Simulation summary

| Compound | Space group | Method | Energy of formation [eV per atom] |
|---|---|---|---|
| OsSbAs | P2/m | r2SCAN | -0.1 |